Computed values

Hf(cyclo[CCHCHCHCH])Cp adsorbed on Hf/N-terminated HfN(100)
functional: rev-vdW-DF2
d(Hf_ads–N_surf), shortest: 2.13 Å
shortest adsorbate-surface Hf-Hf bond length: 3.04 Å
d(C_ads–Hf_surf), shortest: 2.35 Å
d_max(Hf-C) within the adsorbate: 2.54 Å
length of the longest C-C bond within the adsorbed species: 1.46 Å